{"compound": "Au₄Ba₅", "space_group": "#64", "method": "DFT (PBEsol)", "bulk modulus K [GPa]": 30}
{"compound": "MgAl2GeN4", "space_group": "I-42m", "method": "r2SCAN meta-GGA", "bulk modulus K [GPa]": 189}
{"compound": "Zn2SnSiAs4", "space_group": "I-4", "method": "r2SCAN meta-GGA", "bulk modulus K [GPa]": 69}
{"compound": "La3Pt8Ga3", "space_group": "C2/m", "method": "r2SCAN meta-GGA", "bulk modulus K [GPa]": 129}
{"compound": "Ca₃SrSi₂", "space_group": "#11", "method": "r2SCAN meta-GGA", "bulk modulus K [GPa]": 38}
{"compound": "HfZr3N4", "space_group": "R-3m", "method": "r2SCAN meta-GGA", "bulk modulus K [GPa]": 267}
{"compound": "Ta₃Li₄TeO₁₂", "space_group": "#1", "method": "r2SCAN meta-GGA", "bulk modulus K [GPa]": 130}
{"compound": "kagome FeSn", "space_group": "P6/mmm", "method": "r2SCAN meta-GGA", "bulk modulus K [GPa]": 95}
{"compound": "BiPr", "space_group": "#225", "method": "r2SCAN+rVV10", "bulk modulus K [GPa]": 56}
{"compound": "monoclinic Nb₁₂O₂₉", "method": "r2SCAN meta-GGA", "bulk modulus K [GPa]": 169}
{"compound": "Cd₇CaTe₈", "space_group": "#216", "method": "r2SCAN+rVV10", "bulk modulus K [GPa]": 40}
{"compound": "GaMg₂AgSe₄", "space_group": "#121", "method": "r2SCAN meta-GGA", "bulk modulus K [GPa]": 53}
{"compound": "Rb₂CdC₂O₆", "space_group": "#166", "method": "r2SCAN meta-GGA", "bulk modulus K [GPa]": 52}
{"compound": "Al₄Co₅Mn", "space_group": "#123", "method": "r2SCAN meta-GGA", "bulk modulus K [GPa]": 183}
{"compound": "ZnCd₄S₅", "space_group": "#82", "method": "r2SCAN meta-GGA", "bulk modulus K [GPa]": 64}
{"compound": "In₂BiSe₃", "space_group": "#71", "method": "r2SCAN+rVV10", "bulk modulus K [GPa]": 52}
{"compound": "HgGeTeO₆", "space_group": "#149", "method": "r2SCAN meta-GGA", "bulk modulus K [GPa]": 132}
{"compound": "Al₂Zn₉La", "space_group": "#141", "method": "DFT-LDA", "bulk modulus K [GPa]": 97}
{"compound": "Mo2InN", "space_group": "P63/mmc", "method": "r2SCAN meta-GGA", "bulk modulus K [GPa]": 131}
{"compound": "Pd₄ErCa₃", "space_group": "#229", "method": "r2SCAN meta-GGA", "bulk modulus K [GPa]": 72}
{"compound": "In₄Sb₃P", "space_group": "#215", "method": "r2SCAN+rVV10", "bulk modulus K [GPa]": 50}
{"compound": "Y4Mg3Sn", "space_group": "R-3m", "method": "r2SCAN meta-GGA", "bulk modulus K [GPa]": 51}
{"compound": "SrThBr6", "space_group": "Pmma", "method": "r2SCAN+rVV10", "bulk modulus K [GPa]": 29}
{"compound": "ScMnO₃", "space_group": "#14", "method": "r2SCAN meta-GGA", "bulk modulus K [GPa]": 140}
{"compound": "V₁₂Ge₃Sb", "space_group": "#47", "method": "DFT (PBEsol)", "bulk modulus K [GPa]": 197}
{"compound": "MgCoO2", "space_group": "P21/m", "method": "r2SCAN+U", "bulk modulus K [GPa]": 179}
{"compound": "Cd(H2PO2)2", "space_group": "C2/c", "method": "r2SCAN+rVV10", "bulk modulus K [GPa]": 25}
{"compound": "ZnPtBa₂", "space_group": "#38", "method": "r2SCAN meta-GGA", "bulk modulus K [GPa]": 22}
{"compound": "Sc2GaSn3", "space_group": "Amm2", "method": "r2SCAN meta-GGA", "bulk modulus K [GPa]": 70}
{"compound": "stillwellite-type NdSiBO₅", "space_group": "#144", "method": "r2SCAN+rVV10", "bulk modulus K [GPa]": 167}
{"compound": "Cd₄CuSe₅", "space_group": "#82", "method": "r2SCAN meta-GGA", "bulk modulus K [GPa]": 54}
{"compound": "WYN₂", "space_group": "#2", "method": "r2SCAN meta-GGA", "bulk modulus K [GPa]": 240}